compound & symmetry & method & bulk modulus B [GPa] \\
\hline
Sc5SnBi4 & I4/m & DFT-PBEsol & 65 \\
Ba4Mg3Cd & Im-3m & PET-OMat-S (machine-learned potential) & 15 \\